DFT results

compound; system; method; remark; result
amorphous InGaZnO4 (cooled at 3 K/ps); "Zn atom (bonded to 5 O; to 4 O without the defect; 2.61 Å from the defect) at interstitial H (charge -1; as a hydroxyl; nearest metals Ga at 2.4 Å, Zn at 2.5 Å, Zn at 2.6 Å, In at 2.7 Å and In at 2.8 Å)"; LAK on r2SCAN geometries; "such values missed their lab check; a learned potential made the glass; metals trap two of the electrons, and in HSE06 such forms are almost never as stable as charge +1; includes a lasting rearrangement of the glass"; quadrupole coupling C_Q of ⁶⁷Zn 23.9 MHz
amorphous InZnO_x (In/Zn = 5/1); "Zn atom (bonded to 4 O; 3.66 Å from the defect) at an O vacancy holding two H (charge 0; as two H on metals; the missing O was bonded to 4 In and 1 Zn; nearest metals Zn at 1.7 Å, In at 2.4 Å, In at 2.6 Å, In at 2.7 Å and In at 2.7 Å)"; LAK on r2SCAN geometries; "such values missed their lab check; a learned potential made the glass"; quadrupole coupling C_Q of ⁶⁷Zn 19.6 MHz
amorphous Ga-Zn oxide (Ga:Zn = 1:5); "Zn atom (bonded to 4 O; 2.51 Å from the defect) (the higher in coupling of 2 such) at interstitial H (charge -1; as a hydroxyl; nearest metals Zn at 2.5 Å, Zn at 2.5 Å, Zn at 2.6 Å, Zn at 2.6 Å and Zn at 3.1 Å)"; HSE06 on r2SCAN geometries; "such values missed their lab check; a learned potential made the glass; metals trap two of the electrons, and in HSE06 such forms are almost never as stable as charge +1; includes a lasting rearrangement of the glass; the sign means little, as η is near 1"; quadrupole coupling C_Q of ⁶⁷Zn 26.6 MHz
amorphous InZnO_x (In/Zn = 1/5); "Zn atom (bonded to 5 O; 2.67 Å from the defect) at interstitial H (charge +1; as a hydroxyl; nearest metals Zn at 2.4 Å, Zn at 2.5 Å, Zn at 2.6 Å, Zn at 2.6 Å and Zn at 2.7 Å)"; LAK on r2SCAN geometries; "such values missed their lab check; a learned potential made the glass; includes a lasting rearrangement of the glass"; quadrupole coupling C_Q of ⁶⁷Zn 13.7 MHz
amorphous indium gallium zinc oxide with an atomic ratio of In:Ga:Zn = 1:1:2; Zn atom (bonded to 4 O at 1.95 to 2.17 Å), pristine, quenched model 4; HSE06 on r2SCAN geometries; "such values missed their lab check; a learned potential made the glass"; quadrupole coupling C_Q of ⁶⁷Zn 24.3 MHz
amorphous In-Ga-Zn oxide (In:Ga:Zn = 1:1:4); Zn atom (bonded to 4 O at 1.89 to 2.02 Å), defect-free, quenched sample 4; r²SCAN; "such values missed their lab check; a learned potential made the glass"; "quadrupole coupling C_Q of ⁶⁷Zn -13.2 MHz; field-gradient asymmetry η 0.15"
amorphous indium gallium zinc oxide with an atomic ratio of In:Ga:Zn = 2:1:2; "Zn atom (bonded to 5 O; 2.66 Å from the defect) at interstitial H (charge -1; as a hydroxyl; nearest metals Ga at 2.3 Å, In at 2.4 Å, Zn at 2.7 Å, In at 2.7 Å and Zn at 2.8 Å)"; LAK on r2SCAN geometries; "such values missed their lab check; a learned potential made the glass; it may ionize in a larger cell; metals trap two of the electrons, and in HSE06 such forms are almost never as stable as charge +1"; quadrupole coupling C_Q of ⁶⁷Zn -17.6 MHz
amorphous indium gallium zinc oxide with an atomic ratio of In:Ga:Zn = 1:2:1; "Zn atom (bonded to 4 O; 3.34 Å from the defect) at interstitial H (charge -1; as a hydroxyl; nearest metals Ga at 2.3 Å, In at 2.5 Å, Ga at 2.6 Å, In at 2.8 Å and Ga at 2.9 Å)"; LAK on r2SCAN geometries; "such values missed their lab check; a learned potential made the glass; it may ionize in a larger cell; metals trap two of the electrons, and in HSE06 such forms are almost never as stable as charge +1; includes a lasting rearrangement of the glass"; quadrupole coupling C_Q of ⁶⁷Zn 20.3 MHz
amorphous indium gallium zinc oxide with an atomic ratio of In:Ga:Zn = 4:1:1; "Zn atom (bonded to 4 O; 3.03 Å from the defect) at an O vacancy holding one H (charge -1; as H on metal; the missing O was bonded to 3 In and 1 Ga; nearest metals In at 2.2 Å, In at 2.2 Å, Ga at 2.6 Å, In at 2.9 Å and In at 3.0 Å)"; r²SCAN; "such values missed their lab check; a learned potential made the glass; metals trap two of the electrons, and in HSE06 such forms are almost never as stable as charge +1; includes a lasting rearrangement of the glass"; "quadrupole coupling C_Q of ⁶⁷Zn 20.3 MHz; field-gradient asymmetry η 0.30"
amorphous indium gallium zinc oxide with an atomic ratio of In:Ga:Zn = 2:2:1; Zn atom (bonded to 5 O at 1.97 to 2.19 Å), pristine, quenched model 6; r2SCAN with semicore states; "such values missed their lab check; a learned potential made the glass"; quadrupole coupling C_Q of ⁶⁷Zn -10.3 MHz
amorphous InZnO_x (In/Zn = 1/2); "Zn atom (bonded to 4 O and 1 H; to 4 O without the defect; 1.84 Å from the defect) at interstitial H (charge -1; as H on metal; nearest metals Zn at 1.6 Å, Zn at 1.8 Å, Zn at 2.3 Å, Zn at 3.1 Å and In at 3.3 Å)"; r²SCAN; "such values missed their lab check; a learned potential made the glass; usually not the lowest form at this charge; includes a lasting rearrangement of the glass"; "quadrupole coupling C_Q of ⁶⁷Zn 20.1 MHz; field-gradient asymmetry η 0.71"
amorphous indium gallium zinc oxide with an atomic ratio of In:Ga:Zn = 2:1:1; "Zn atom (bonded to 4 O; 2.68 Å from the defect) at interstitial H (charge -1; as H on metal; nearest metals In at 1.8 Å, Ga at 2.6 Å, Zn at 2.7 Å, Zn at 2.7 Å and In at 2.7 Å)"; r²SCAN; "such values missed their lab check; a learned potential made the glass; usually not the lowest form at this charge; includes a lasting rearrangement of the glass"; "quadrupole coupling C_Q of ⁶⁷Zn 20.7 MHz; field-gradient asymmetry η 0.17"